Within DFT-HSE06, CdIr₂Sn₂ (P3̄m1, No. 164) is found to have an average volume per atom of 19 A^3/atom.

Within DFT-r2SCAN, SnC₅Si₂ (Amm2, No. 38) is found to have an average volume per atom of 13 A^3/atom.